DFT results

Within r2SCAN ΔSCF on r2SCAN+rVV10 geometries, a B atom (bonded to 2 Cl, and to 2 Cu of the surface) of intact adsorbed BCl2 on bare Cu(111) (coverage 1.14 per nm²) (remark: not checked against measurements) is found to have a ΔEB(B 1s) relative to B bound to 3 Cl in BCl3(g), with the adsorbate-free work function φ added to the Fermi-referenced EB of -4.96 eV, an initial-state B 1s binding energy shift (vs. B bound to 3 Cl in gaseous BCl3, work function of the adsorbate-free surface added) of -0.94 eV and a screening contribution to the B 1s binding energy shift with respect to B bound to 3 Cl in gaseous BCl3, with the work function of the adsorbate-free surface added of -4.02 eV.
A boron self-interstitial in c-BN (charge -1, atom: B with 1 N at 1.32 Å and 2 B at 1.52 to 1.53 Å, part of the defect) was studied in r2SCAN ΔSCF (remark: such values missed their lab check, which had only other elements), where its B 1s XPS chemical shift relative to the defect-free host equals -5.42 eV, its initial-state contribution to the B 1s core-level shift relative to the perfect crystal equals -5.31 eV and its final-state term of the B 1s CLS (referenced to the defect-free bulk) equals -0.11 eV.
A B atom (bonded to 3 H, and to O of the surface) of intact adsorbed BH3 on α-cristobalite SiO2(101) surface with 4.9 single silanol groups per nm² (coverage 0.61 per nm²) was studied in HSE06 ΔSCF on r2SCAN+rVV10 geometries (remark: not checked against measurements), where its ΔBE(B 1s) vs. gas-phase BH3 (reference B bonded to 3 H) equals -2.92 eV.
Within RPBE ΔSCF on r2SCAN+rVV10 geometries, a B atom (in B2H5; bonded to 3 H and B, and to Si and Ni of the surface) of reacted B2H6 (split into B2H5 (on Ni and Si) and H (on Si)) on clean (010) face of orthorhombic NiSi (Pnma, shortest axis b) (coverage 0.89 per nm²) (remark: not checked against measurements; the thin slab distorts; the surface is metastable, as it has a lower form; other products may be lower) is found to have a B 1s core-level shift relative to B bonded to 4 H and one B in gas-phase B2H6 after adding the work function of the adsorbate-free surface of -2.44 eV.
Within r2SCAN ΔSCF on r2SCAN+rVV10 geometries, a B atom (in BCl2; bonded to 2 Cl, and to O of the surface) of the adsorbed product of the step O-H* + BCl3 → O-BCl2* + HCl on hydroxylated (0001) surface of α-Al2O3 with a bridging OH density of 15.3 nm⁻² (coverage 0.73 per nm²) (remark: not checked against measurements; the product may have lower forms; less sure, as electrons probably drifted into a level that the hole pulls down) is found to have a ΔBE(B 1s) vs. gas-phase BCl3 (reference B bonded to 3 Cl) of -2.42 eV and a screening contribution to the B 1s binding energy shift with respect to B bound to 3 Cl atoms in gaseous BCl3 of -0.77 eV.
A tin-for-boron substitution in cubic BAs (charge +1, atom: B with 4 As at 2.05 to 2.08 Å, 3.5 Å from the defect) was studied in HSE06 ΔSCF on r2SCAN geometries (remark: such values missed their lab check, which had only other elements), where its B 1s XPS chemical shift relative to the defect-free host equals 0.47 eV.
Within PBEsol ΔSCF on r2SCAN+rVV10 geometries, a B atom (bonded to 3 F, and to 3 Mo of the surface) of intact adsorbed BF3 on uncovered (110) face of molybdenum (coverage 0.89 per nm²) (remark: not checked against measurements) is found to have a ΔEB(B 1s) relative to B bound to 3 F in BF3(g), with the adsorbate-free work function φ added to the Fermi-referenced EB of -5.20 eV.
Within PBEsol ΔSCF on r2SCAN geometries, a defect pair of a fluorine-for-carbon substitution and a boron-for-carbon substitution in 4H-SiC (4H polytype, charge +2, on the C site with 4 Si at 1.89 Å and the C site with 4 Si at 1.88 to 1.90 Å, atom: B with 4 Si at 1.84 to 1.97 Å, part of the defect) (remark: such values missed their lab check, which had only other elements) is found to have a B 1s binding energy minus that of boron substituting for silicon in charge state -1 of -2.08 eV.
A B atom (bonded to 3 F, and to O of the surface) of intact adsorbed BF3 on (2×2)-O/Ru(0001) (0.25 ML, hcp hollow) (coverage 0.99 per nm²) was studied in RPBE ΔSCF on r2SCAN+rVV10 geometries (remark: not checked against measurements), where its ΔEB(B 1s) relative to B bound to 3 F in BF3(g), with the adsorbate-free work function φ added to the Fermi-referenced EB equals -4.41 eV.